Simulation summary

According to r2SCAN, SrMg₂F₆ (P3̄1m) (remark: doubtful: it includes the strain energy of another functional's geometry) has an enthalpy of formation of -3.98 eV per atom.

According to PBEsol, Cu2ZrSTe2 (C2/m) has an enthalpy of formation of -0.66 eV per atom.

At the rev-vdW-DF2 level, YPtAg (Cmcm) (remark: doubtful: it includes the strain energy of another functional's geometry) shows an enthalpy of formation of -0.84 eV per atom.

According to MS2, Sn3Si3C4Ge2 (Cm) (remark: doubtful: it includes the strain energy of another functional's geometry) has an enthalpy of formation of 0.54 eV per atom.

At the HSE06 level, Ag4CdHgSi2Se2Te6 (Cm) shows an enthalpy of formation of -0.28 eV per atom.

According to HSE06, BaRhIrSn2 (I-4m2) (remark: doubtful: it includes the strain energy of another functional's geometry) has an enthalpy of formation of -0.62 eV per atom.

According to HSE06, Li₂CdSiS₄ (I4̄) has an enthalpy of formation of -1.10 eV per atom.

According to r2SCAN, Ba₄CuAgO₈ (Cmmm) has an enthalpy of formation of -1.90 eV per atom.